{"compound": "low-density non-crystalline InGaZnO₄ (mass density 4.75 g/cm³)", "system": "O atom (bonded to 1 In, 1 Ga and 1 Zn; to 1 In, 1 Ga and 2 Zn without the defect; 3.20 Å from the defect) at interstitial H (charge -1; as a hydroxyl; nearest metals In at 2.5 Å, Zn at 2.6 Å, In at 2.8 Å, Zn at 2.8 Å and Zn at 2.8 Å)", "method": "LAK on r2SCAN geometries", "remark": "such values missed their lab check; a learned potential made the glass; metals trap two of the electrons, and in HSE06 such forms are almost never as stable as charge +1; includes a lasting rearrangement of the glass; the sign means little, as η is near 1", "¹⁷O C_Q [MHz]": -4.63}